HSE06 ΔSCF on r2SCAN+rVV10 geometries predicts that a surface Ti atom (bonded to 5 O, and to O of the adsorbate; 0.7 Å below the adsorbate-free surface's top heavy atom) beside intact adsorbed HCOOH on bare anatase TiO2(101) (coverage 0.86 per nm²) (remark: its calibration, in a metal, may not carry over; less sure for a transition metal in a compound) has a Ti 2p3/2 core ionization energy (relative to the vacuum level of the surface with no adsorbate, calibrated using one experimental peak) of 463.83 eV.
RPBE ΔSCF on r2SCAN+rVV10 geometries predicts that a surface Ti atom (bonded to 2 O and 3 N, and to O of the adsorbate; 1.1 Å below the adsorbate-free surface's top heavy atom; one of 3 alike) beside reacted butanal (turned into C4H9O2 (with OH from the slab, on Ti)) on TiN(111), with a full layer of O in the places of the next N, and H on one O in three (coverage 1.08 per nm²) (remark: its lab check passed, but had no case like this; an idealized termination; its calibration, in a metal, may not carry over; other products may be lower) has a Ti 2p3/2 binding energy (referenced to the Fermi level, calibrated to one measured line) of 454.98 eV.